monoclinic HfO2 in P21/c, interstitial Mo, net spin 2 μB at charge +4 and 1 μB at charge +3
functional: HSE
remark: the spin is unsure; an unsure charge correction; such values missed their lab check
emission FWHM at 0 K for electron capture in charge state +4: 0.49 eV